DFT results

* the gas-phase dissociative electron attachment e⁻ + CH2SH → CH2 + SH⁻, parent molecule: sulfanylmethyl radical: CCSD(T)//ωB97X-D3(BJ) (remark: not checked against measurements) thermochemical threshold at 0 K 1.52 eV
* cobalt monosilicide (CoSi) [No. 198], boron interstitial: r2SCAN relaxation volume V_rel calculated with a supercell of 216 lattice sites 8.2 Å³, minimum interatomic distance between the defect atom and Si 1.95 Å, Bader charge of the B defect atom -1.65 e
* neutral aqueous hydrolysis of Si(GeH3)(OH)2–GeH3 (a cluster mimicking SiGe) at the Si–Ge bond, microsolvated by 3 additional waters, in pure water, associative channel: PBE0-D3(BJ)/SMD//B3LYP-D4 (remark: this method missed its lab check; the change with temperature is unreliable; ωB97M-V's barriers for Ge and SiGe are far above those from measured etch rates) log10 of the per-bond transition state theory rate in s⁻¹ at 80 °C in pure H2O 0.5, log10 of the per-bond transition state theory rate in s⁻¹ at 160 °C in pure H2O 1.0
* hafnium disilicide (HfSi2) [No. 63], shear displacement by [100] across the (010) plane, slip cut through an interlayer gap of 1.55 Å, lattice constants b > a > c: LDA on r2SCAN geometries (remark: not checked against measurements) unstable SFE with out-of-plane relaxation only 2111 mJ/m²
* amorphous InGaZnO4 of low density (5.24 g/cm³), O atom (bonded to 1 In, 1 Ga and 1 Zn; 3.24 Å from the defect) at interstitial H (charge +1; as a hydroxyl; nearest metals Ga at 2.4 Å, Ga at 2.5 Å, Zn at 2.9 Å, Zn at 3.1 Å and Ga at 3.2 Å): HSE06 on r2SCAN geometries (remark: such values missed their lab check; a learned potential made the glass) ¹⁷O C_Q 5.39 MHz
* Al substituting for one Ni atom at a depth of 3.8 Å in Si-terminated NiSi2(111): BEEF-vdW on rescaled rev-vdW-DF2 geometries (remark: the same calculation in rev-vdW-DF2 missed its lab check on pure metals; metastable, as a structure with a displaced host atom lies lower) Al_Ni defect formation energy (μ_Al from solid Al, μ_Ni from ferromagnetic bulk Ni) 2.72 eV
* LiPtGa2 [No. 225], after r2SCAN structural relaxation: HSE06 + Boltzmann transport with a constant mean free path (remark: not checked against measurements) transverse orbital magnetoresistance Δρ/ρ at Bλ = 100 T nm (averaged over three axes) 0.88 %, transverse orbital magnetoresistance Δρ/ρ at Bλ = 1000 T nm (averaged over three axes) 24 %, ordinary (orbital) longitudinal magnetoresistance averaged over three axes at a field–mean-free-path product of 100 T nm 0.72 %, ordinary (orbital) longitudinal magnetoresistance averaged over three axes at a field–mean-free-path product of 1000 T nm 19 %
* CH3C(CH)OH(a) → CH2C(CH)OH(a) + H(a) on the Cu(111) facet: harmonic transition-state theory on r2SCAN+rVV10//rev-vdW-DF2 (remark: the same calculation in rev-vdW-DF2 missed its lab check on barriers) log10 k_f(200 °C) in s⁻¹ 0.6, log10 k_f(300 °C) in s⁻¹ 2.6, log10 k_f(400 °C) in s⁻¹ 4.1, log10 of the reverse rate coefficient in s⁻¹ per surface site at 300 °C, for unit coverages of the reacting species 5.8